{"formula": "La3Ir4Si4", "sg": "Immm", "xc": "DFT-r2SCAN", "free-carrier plasma energy without interband screening [eV]": 2.94, "minimum unscreened plasma energy over polarizations [eV]": 1.96, "lowest plasmon energy ħω_pl [eV]": 15.32, "total solar absorptance of an opaque surface [%]": 47, "fraction of daylight transmitted by a 10-nm-thick film [%]": 31, "width of the hyperbolic region [eV]": 0.00}
{"formula": "Zr3InCN", "sg": "P-3m1", "xc": "DFT-r2SCAN", "free-carrier plasma energy without interband screening [eV]": 2.79, "minimum unscreened plasma energy over polarizations [eV]": 1.50, "lowest plasmon energy ħω_pl [eV]": 14.54, "total solar absorptance of an opaque surface [%]": 45, "fraction of daylight transmitted by a 10-nm-thick film [%]": 24, "width of the hyperbolic region [eV]": 0.00}